Computed values

Compound  Symmetry  System  Method  Remark  Result
ZrTe$_{2}$  P$\bar{3}$m1, no. 164  +2% biaxial strain in the (0001) plane, other dimensions held  DFT (LDA)  -  lowest optical phonon frequency at Γ (imaginary shown as negative) 102.5 cm⁻¹
ordered Mg$_{0.5}$Zn$_{0.5}$Rh$_{2}$O$_{4}$  F$\bar{4}$3m, no. 216  -  DFT-PBEsol  doubtful: it includes the strain energy of another functional's geometry  formation energy -1.1 eV atom⁻¹